With PET-MAD-S 1.6 (machine-learned potential), we obtain for Sc2InAlN4 (R3m) a min. optical phonon freq. at Γ (imag. as negative) of 120.7 cm-1.